Computed values

[PBE0-D3(BJ)//ωB97X-D3(BJ)] dissociation of GeHF2Cl into GeHF2 and Cl in the gas phase (remark: not checked against measurements): bond dissociation energy at 0 K = 4.06 eV
[B2GP-PLYP-D3(BJ)//ωB97X-D3(BJ)] dissociation of AcOH into OAc and H in the gas phase, parent molecule: acetic acid (remark: not checked against measurements): bond dissociation energy at 0 K = 4.52 eV
[B2GP-PLYP-D3(BJ)//ωB97X-D3(BJ)] gas-phase dissociation ZnCl2(NHMe2) → ZnCl2 + HNMe2 (remark: not checked against measurements): bond dissociation energy at 0 K = 1.11 eV
[B2GP-PLYP-D3(BJ)//ωB97X-D3(BJ)] gas-phase dissociation 1-C6H12 → CH2CHCH2CH2CH2 + CH3, parent molecule: 1-hexene (remark: not checked against measurements): bond dissociation energy at 0 K = 3.67 eV
[B2GP-PLYP-D3(BJ)//ωB97X-D3(BJ)] dissociation of gaseous GeCl into Ge and Cl atoms (remark: not checked against measurements; an atom's spin-orbit lowering may be too small): bond dissociation energy at 0 K = 4.03 eV
[PBE0-D3(BJ)//ωB97X-D3(BJ)] dissociation of gaseous W(CO)2(NO) into W(CO)2 and NO (remark: not checked against measurements): bond dissociation energy at 0 K = 3.35 eV
[PBE0-D3(BJ)//ωB97X-D3(BJ)] gas-phase dissociation Mo(EtCp)(CO)2(NO) → Mo(CO)2(NO) + EtCp (remark: not checked against measurements; the double hybrid and the other functionals disagree): bond dissociation energy at 0 K = 4.94 eV
[r²SCAN-D4//ωB97X-D3(BJ)] the gas-phase dissociation Mo(O)H → MoO + H (remark: not checked against measurements): bond dissociation energy at 0 K = 2.89 eV
[ωB97M-V//ωB97X-D3(BJ)] gas-phase dissociation Sn(OH)(acac) → Sn(OH) + acac, acac: acetylacetonato (remark: not checked against measurements): bond dissociation energy at 0 K = 3.92 eV
[B2GP-PLYP-D3(BJ)//ωB97X-D3(BJ)] dissociation of SnFBr3 into SnBr3 and F in the gas phase (remark: not checked against measurements): bond dissociation energy at 0 K = 4.46 eV
[PBE0-D3(BJ)//ωB97X-D3(BJ)] gas-phase dissociation GaMe(iBu) → GaMe + iBu (remark: not checked against measurements): bond dissociation energy at 0 K = 1.32 eV
[PBE0-D3(BJ)//ωB97X-D3(BJ)] the gas-phase dissociation GeHEt → GeEt + H (remark: not checked against measurements): bond dissociation energy at 0 K = 2.80 eV
[CCSD(T)//ωB97X-D3(BJ)] gas-phase dissociation CaMe2 → CaMe + CH3 (remark: not checked against measurements): bond dissociation energy at 0 K = 2.19 eV
[ωB97M-V//ωB97X-D3(BJ)] the gas-phase dissociation BCl2(AsH3) → BCl2 + AsH3 (remark: not checked against measurements): bond dissociation energy at 0 K = 0.38 eV
[ωB97M-V//ωB97X-D3(BJ)] dissociation of gaseous RhH(PF3) into RhH and PF3 (remark: not checked against measurements): bond dissociation energy at 0 K = 1.91 eV
[PBE0-D3(BJ)//ωB97X-D3(BJ)] the gas-phase dissociation SiPhF3 → SiPhF2 + F (remark: not checked against measurements): bond dissociation energy at 0 K = 6.72 eV
[B2GP-PLYP-D3(BJ)//ωB97X-D3(BJ)] gas-phase dissociation CF3OCF=CF2 → CF2CFO + CF3, parent molecule: perfluoro(methyl vinyl ether) (remark: not checked against measurements): bond dissociation energy at 0 K = 2.25 eV
[ωB97M-V//ωB97X-D3(BJ)] gas-phase dissociation MoCp2Br2 → MoCpBr2 + Cp (remark: not checked against measurements): bond dissociation energy at 0 K = 2.68 eV
[ωB97M-V//ωB97X-D3(BJ)] dissociation of gaseous W(CO)2 into W(CO) and CO (remark: not checked against measurements; a ground state's spin is unsure): bond dissociation energy at 0 K = 2.02 eV
[PBE0-D3(BJ)//ωB97X-D3(BJ)] the gas-phase dissociation VBr2 → VBr + Br (remark: not checked against measurements): bond dissociation energy at 0 K = 4.05 eV
[CCSD(T)//ωB97X-D3(BJ)] the gas-phase dissociation SiH3Br → SiH3 + Br (remark: not checked against measurements): bond dissociation energy at 0 K = 3.87 eV
[ωB97M-V//ωB97X-D3(BJ)] gas-phase dissociation ReO3(OMe) → ReO2(OMe) + O (remark: not checked against measurements): bond dissociation energy at 0 K = 5.62 eV
[r²SCAN-D4//ωB97X-D3(BJ)] gas-phase dissociation ZnMe(OSiMe3) → ZnMe + OSiMe3 (remark: not checked against measurements): bond dissociation energy at 0 K = 4.43 eV
[B2GP-PLYP-D3(BJ)//ωB97X-D3(BJ)] gas-phase dissociation 4-MeOC6H4NH2 → C7H8NO (SMILES COc1ccc([NH])cc1) + H, parent molecule: 4-methoxyaniline (remark: not checked against measurements; spin-contaminated): bond dissociation energy at 0 K = 3.82 eV
[r²SCAN-D4//ωB97X-D3(BJ)] gas-phase dissociation GaCl2(OPh) → GaCl(OPh) + Cl (remark: not checked against measurements): bond dissociation energy at 0 K = 4.08 eV
[ωB97M-V//ωB97X-D3(BJ)] dissociation of GaFBr into GaF and Br in the gas phase (remark: not checked against measurements): bond dissociation energy at 0 K = 1.20 eV
[PBE0-D3(BJ)//ωB97X-D3(BJ)] the gas-phase dissociation IrMeCl3 → IrMeCl2 + Cl (remark: not checked against measurements): bond dissociation energy at 0 K = 2.45 eV
[ωB97M-V//ωB97X-D3(BJ)] gas-phase dissociation ZnMe(NCO) → Zn(NCO) + CH3 (remark: not checked against measurements): bond dissociation energy at 0 K = 3.36 eV
[r²SCAN-D4//ωB97X-D3(BJ)] removal of one hydrogen atom from a free CH3CF=CH2 molecule to leave CH3CFCH, parent molecule: 2-fluoropropene (remark: not checked against measurements): bond dissociation energy at 0 K = 4.69 eV
[CCSD(T)//ωB97X-D3(BJ)] gas-phase dissociation CuMe → Cu + CH3 (remark: not checked against measurements): bond dissociation energy at 0 K = 2.49 eV
[PBE0-D3(BJ)//ωB97X-D3(BJ)] the gas-phase dissociation AsH2(NHMe) → AsH(NHMe) + H (remark: not checked against measurements): bond dissociation energy at 0 K = 2.78 eV
[CCSD(T)//ωB97X-D3(BJ)] dissociation of gaseous TeBr into Te and Br atoms (remark: not checked against measurements): bond dissociation energy at 0 K = 2.12 eV